DFT results

Q: What does r²SCAN give for Cs<sub>3</sub>TaO<sub>8</sub> (I-42m, #121) (+1.5% (110) biaxial strain)?
A: The volume is 19.4 A^3/atom.

Task: estimate the GGA-PBE result for PbS<sub>2</sub> (I4/mcm, #140) (-1% (100) biaxial strain).
Answer: volume 24.4 A^3/atom